HSEsol run on monoclinic Pd₈Si₂P in C2/m finished: density of states within about 0.4 eV of the Fermi energy = 0.254 states/eV per atom